First-principles data

formula, symmetry, case, observed, functional, calculated band gap [eV]
hexagonal PdTaSi, P-62m, -, -, DFT-HSE06, 0.00
W2MoSiC4, P3m1, -, -, DFT-HSE06, 0.00
monoclinic MoVSi4, C2/m, -, -, HSE12, 0.00
rhombohedral Bi2Sb2S3, R-3m, -, -, r2SCAN+D3(BJ), 0.00
rhombohedral CdO, R3m, -, CdO (Fm-3m): optical gap = 2.2 eV, DFT-HSE06, 1.07
monoclinic Sn2Li2AgCsS4, Cm, in the CsKLi2Sn2S4 lattice, -, PBE0, 2.70
Fr2AsOCl3F2, Cm, -, -, DD-RSH-CAM, 6.26
tetragonal CuRu2Mo3, P4/mmm, -, -, DFT-HSE06, 0.00
trigonal GaZnAu2In, P3m1, -, -, DFT-r2SCAN, 0.00
tetragonal ZnNbSc2, P4/mmm, -, -, optB86b-vdW, 0.00
trigonal TaSnAsO6, P312, -, -, HISS, 3.24
tetragonal CoTa2, I4/mcm, -, "band gap = 0 eV (C16, a metal, no gap)", WC, 0.00